Calculated properties

Q: What does PBE give for a (11-20) slab of Mg4GaBi (R-3m) (thickness t = 4.7 Å) (remark: doubtful: it includes the strain energy of another functional's geometry)?
A: The E_surf is 0.56 J m-2.

Q: What does MACE-MPA-0+D3(BJ) (machine-learned potential) give for a 2D form of ordered GaSe0.5S0.5 (P-3m1) (1 layer thick)?
A: The cleaving energy is 0.33 J m-2.

Q: What does SevenNet-0+D3(BJ) (machine-learned potential) give for the neutral V_La defect in La2Si3O9 (P63/m) (28-site supercell, all Δμ = 0 relative to the elemental phases) (remark: doubtful)?
A: The defect formation enthalpy ΔHf is 15.17 eV.

Experimentally, ZnTe (P63mc) has a = 4.31, c = 7.09 Å (wurtzite, 298 K). Experimentally, ZnTe (F-43m) has a density of 5.51 g/cm³ (300 K).
Q: What does PBEsol give for wurtzite zinc telluride?
A: The length of lattice vector a is 4.279 Å, the unit cell dimension c is 7.043 Å, the density is 5.739 g/cm^3, the mean nearest-neighbour distance is 2.626 Å and the shortest nearest-neighbor distance is 2.626 Å.

Q: What does PBE give for Ge2Si (P3m1)?
A: The computed largest spacing between adjacent energy levels near the Fermi level is 0.468 eV and the computed E_gap (HOMO-LUMO) is 0.468 eV.

Task: estimate the PBEsol result for a (0001) film of Ru2Ir (about 13 Å thick ({111} on the underlying cubic axes), with Co for the outermost Ru).
Answer: mean nearest-neighbour distance 2.571 Å, vertical height h between the lowest and highest atoms 10.61 Å and distance from a substituted site to the nearest host atom in the film 2.540 Å

Task: estimate the rev-vdW-DF2 result for the neutral Mo_Se defect (site 1 of 3) in ordered MoSe1.5Te0.5 (P3m1) (24 atoms/cell).
Answer: computed E_gap (HOMO-LUMO) 0.000 eV

Task: estimate the PBE result for a (10-10) film of CrTe (about 10 Å thick, with Se for the outermost Te).
Answer: average DOS within approximately ±0.2 eV of the Fermi level 0.595 states/eV per atom, degree of spin polarisation around EF 31.04 % and maximum local spin moment 3.381 μB

Q: What does PET-OMat-S (machine-learned potential) give for MnFeNiPt5 (Immm)?
A: The E_f is -0.27 eV atom⁻¹.

Q: What does PBE give for the Ta_Hf defect (14-fold site) in Hf5Sb4 (P63/mcm) (1/20 substitution)?
A: The substitution energy E_sub is 1.14 eV.

Q: What does r2SCAN give for the S_Sb defect (next to 1 Cd and 3 Sn) in CdSnSb2 (R3m) (1/14 substitution)?
A: The average DOS within approximately ±0.4 eV of the Fermi level is 0.260 states/eV per atom.

Task: estimate the PBE+D3 result for the (11-20) surface of CuZn (R-3m) (5.3 Å film) (remark: doubtful: it includes the strain energy of another functional's geometry).
Answer: E_surf 1.82 J m-2

In experiments on TaC (phase not stated), the mean surface energy is 1.29 J/m² (1373 K).
Task: estimate the PBEsol result for a (001) slab of rocksalt tantalum monocarbide (thickness t = 4.4 Å).
Answer: E_surf 2.01 J m-2

Q: What does MACE-MPA-0 (machine-learned potential) give for In2S3 (R-3c)?
A: The polycrystalline shear modulus in the Voigt-Reuss-Hill approximation is 22.40 GPa, the aggregate Young's modulus Y (VRH) is 61.28 GPa, the elastic constant C11 is 118.7 GPa, the elastic constant C12 is 72.35 GPa, the elastic constant C13 is 51.80 GPa and the elastic constant C33 is 109.6 GPa.

In experiments on GaAs0.2Sb0.8 (alloy, F-43m), the band gap is 0.68 eV (polycrystal, 300 K, optical).
Q: What does LAK give for Ga5AsSb4 (Cm)?
A: The computed E_gap is 0.15 eV.

Task: estimate the HSE06+D3(BJ) result for a 2D form of ordered In0.5Ga0.5S (P63mc) (4 monolayers).
Answer: computed E_gap 1.72 eV